DFT results

We ran r2SCAN+rVV10 on RaSbO₂I (#63) and found that its electron density-of-states effective mass is 1.1 m0, its conduction-band effective DOS at 300 K is 3e+19 cm^-3, its energy of the next conduction band above the lowest one is 0.88 eV, its hole mass is 2.9 m0, its valence-band density-of-states effective mass is 4.7 m0 and its effective DOS Nv (T = 300 K) is 2.6e+20 cm^-3.
We ran r2SCAN+U on Cd₆NiO₈ (#225) and found that its electron density-of-states effective mass is 0.23 m0, its conduction-band effective DOS at 300 K is 2.7e+18 cm^-3, its energy of the next conduction band above the lowest one is 0.91 eV, its hole mass is 1.1 m0, its valence-band density-of-states effective mass is 3.3 m0 and its effective DOS Nv (T = 300 K) is 1.5e+20 cm^-3.
When NaMgSbS₃ (#11) is calculated with r2SCAN+rVV10, the electron density-of-states effective mass is 0.60 m0, the conduction-band effective DOS at 300 K is 1.2e+19 cm^-3, the energy of the next conduction band above the lowest one is 0.08 eV, the hole mass is 0.74 m0, the valence-band density-of-states effective mass is 1.3 m0 and the effective DOS Nv (T = 300 K) is 3.8e+19 cm^-3.
We ran r2SCAN+rVV10 on C₁₅H₁₁NS (#36) and found that its electron density-of-states effective mass is 2.3 m0, its conduction-band effective DOS at 300 K is 8.8e+19 cm^-3, its energy of the next conduction band above the lowest one is 0.13 eV, its hole mass is 2.1 m0, its valence-band density-of-states effective mass is 2.1 m0 and its effective DOS Nv (T = 300 K) is 7.6e+19 cm^-3.
When Tl2SrMgF6 (C2/m) is calculated with DFT (r2SCAN), the electron density-of-states effective mass is 0.53 m0, the conduction-band effective DOS at 300 K is 9.8e+18 cm^-3, the energy of the next conduction band above the lowest one is 1.14 eV, the hole mass is 1.9 m0, the valence-band density-of-states effective mass is 6.0 m0 and the effective DOS Nv (T = 300 K) is 3.7e+20 cm^-3.
When Sb(CH3)(N3)2 (P-1) is calculated with r2SCAN+rVV10, the electron density-of-states effective mass is 5.4 m0, the conduction-band effective DOS at 300 K is 3.1e+20 cm^-3, the energy of the next conduction band above the lowest one is 0.20 eV, the hole mass is 2.1 m0, the valence-band density-of-states effective mass is 3.6 m0 and the effective DOS Nv (T = 300 K) is 1.7e+20 cm^-3.
When C₁₈H₁₈N₄NiO₆ (#2) is calculated with r2SCAN+rVV10, the electron density-of-states effective mass is 6.1 m0, the conduction-band effective DOS at 300 K is 3.8e+20 cm^-3, the energy offset of the next same-spin conduction band is 0.91 eV, the separation between Ec↑ and Ec↓ is 0.01 eV, the hole mass is 4.1 m0 and the valence-band density-of-states effective mass is 4.9 m0.
We ran r2SCAN+rVV10 on Ba₃Ga₂Se₆ (#15) and found that its electron density-of-states effective mass is 0.85 m0, its conduction-band effective DOS at 300 K is 2e+19 cm^-3, its energy of the next conduction band above the lowest one is 0.22 eV, its hole mass is 0.96 m0, its valence-band density-of-states effective mass is 1.1 m0 and its effective DOS Nv (T = 300 K) is 2.9e+19 cm^-3.
When CsYW₂O₈ (#164) is calculated with DFT (r2SCAN), the electron density-of-states effective mass is 2.5 m0, the conduction-band effective DOS at 300 K is 9.7e+19 cm^-3, the energy of the next conduction band above the lowest one is 0.00 eV, the hole mass is 4.4 m0, the valence-band density-of-states effective mass is 11 m0 and the effective DOS Nv (T = 300 K) is 9.3e+20 cm^-3.
When C15H14BrN (Cc) is calculated with r2SCAN+rVV10, the electron density-of-states effective mass is 15 m0, the conduction-band effective DOS at 300 K is 1.4e+21 cm^-3, the energy of the next conduction band above the lowest one is 0.00 eV, the hole mass is 3.5 m0, the valence-band density-of-states effective mass is 4.2 m0 and the effective DOS Nv (T = 300 K) is 2.2e+20 cm^-3.
When K₂ScP₂S₇ (#2) is calculated with r2SCAN+rVV10, the electron density-of-states effective mass is 4.0 m0, the conduction-band effective DOS at 300 K is 2e+20 cm^-3, the energy of the next conduction band above the lowest one is 0.09 eV, the hole mass is 4.1 m0, the valence-band density-of-states effective mass is 4.7 m0 and the effective DOS Nv (T = 300 K) is 2.6e+20 cm^-3.
When Cr5O12 (Pbcn) is calculated with r2SCAN+U, the electron density-of-states effective mass is 7.2 m0, the conduction-band effective DOS at 300 K is 4.8e+20 cm^-3, the energy offset of the next same-spin conduction band is 0.00 eV, the hole mass is 24 m0, the valence-band density-of-states effective mass is 12 m0 and the effective DOS Nv (T = 300 K) is 1.1e+21 cm^-3.
When MnHCl3 (P-1) is calculated with r2SCAN+U+rVV10, the electron density-of-states effective mass is 5.8 m0, the conduction-band effective DOS at 300 K is 3.5e+20 cm^-3, the energy offset of the next same-spin conduction band is 0.11 eV, the hole mass is 2.0 m0, the valence-band density-of-states effective mass is 5.4 m0 and the effective DOS Nv (T = 300 K) is 3.2e+20 cm^-3.
When Ce2O2S (P-3m1) is calculated with DFT (r2SCAN), the electron density-of-states effective mass is 2.1 m0, the conduction-band effective DOS at 300 K is 7.9e+19 cm^-3, the energy offset of the next same-spin conduction band is 0.41 eV, the separation between Ec↑ and Ec↓ is 0.45 eV, the hole mass is 5.8 m0 and the valence-band density-of-states effective mass is 3.1 m0.
We ran r2SCAN+U on BeVF₄ (#63) and found that its electron density-of-states effective mass is 3.0 m0, its conduction-band effective DOS at 300 K is 1.3e+20 cm^-3, its energy offset of the next same-spin conduction band is 0.00 eV, its hole mass is 43 m0, its valence-band density-of-states effective mass is 22 m0 and its effective DOS Nv (T = 300 K) is 2.7e+21 cm^-3.
We ran r2SCAN+U+rVV10 on Mg₃VI₈ (#166) and found that its electron density-of-states effective mass is 2.1 m0, its conduction-band effective DOS at 300 K is 7.6e+19 cm^-3, its energy offset of the next same-spin conduction band is 0.12 eV, its hole mass is 11 m0, its valence-band density-of-states effective mass is 9.3 m0 and its effective DOS Nv (T = 300 K) is 7.1e+20 cm^-3.